DFT results

bismuthinite (Bi2S3) (Pnma) by r²SCAN+rVV10 -> net magnetic moment μ 0.00 μB per atom